{"compound": "wurtzite GaN", "system": "oxygen atom occupying a nitrogen lattice site paired with a lithium atom occupying a gallium lattice site (O_{N}–Li_{Ga}), charge 0, spin 1/2, about Cs symmetry, nucleus: Ga with 4 N at 1.94 to 1.95 Å, 4.38 Å from the atom with the most spin, mean of 2 alike", "method": "hybrid DFT (HSE06)", "remark": "the isotropic part lacks core polarization", "isotropic hf interaction constant a of ⁶⁹Ga [MHz]": -7.23, "⁶⁹Ga anisotropic hyperfine parameter b (A∥ = a + 2b) [MHz]": 0.81}
{"compound": "β-Ga2O3", "space_group": "C2/m", "system": "S on O's site next to S on O's site, charge +1, spin 1/2, on the O site with 3 Ga at a mean 1.91 Å and the O site with 3 Ga at a mean 1.91 Å, about Ci symmetry, nucleus: Ga with 4 O at 1.83 to 1.86 Å, 4.77 Å from the atom with the most spin, mean of 2 alike", "method": "r2SCAN on HSE06 geometries", "remark": "this charge is never the stable one; the isotropic part lacks core polarization; in a test radical the isotropic part was over 25% off the all-electron value", "isotropic hf interaction constant a of ⁶⁹Ga [MHz]": 16.0, "⁶⁹Ga anisotropic hyperfine parameter b (A∥ = a + 2b) [MHz]": 1.37}
{"compound": "ZB GaAs", "system": "nitrogen atom occupying an arsenic lattice site paired with a gallium-on-arsenic antisite (N_{As}–Ga_{As}), charge -1, spin 1/2, about C1 symmetry, nucleus: Ga with 1 Ga at 2.45 Å and 3 As at 2.47 to 2.50 Å, 2.45 Å from the atom with the most spin", "method": "PBEsol on HSE06 geometries", "remark": "the isotropic part lacks core polarization", "isotropic hf interaction constant a of ⁶⁹Ga [MHz]": 193, "⁶⁹Ga anisotropic hyperfine parameter b (A∥ = a + 2b) [MHz]": 14.7}
{"compound": "3C-GaP", "system": "manganese atom occupying a gallium lattice site (Mn_{Ga}), charge 0, spin 2, about C3v symmetry, nucleus: Ga with 4 P at 2.36 to 2.37 Å, 3.82 Å from the atom with the most spin, mean of 3 alike", "method": "PBEsol on HSE06 geometries", "remark": "the isotropic part lacks core polarization", "isotropic hf interaction constant a of ⁶⁹Ga [MHz]": 14.9, "⁶⁹Ga anisotropic hyperfine parameter b (A∥ = a + 2b) [MHz]": 0.19}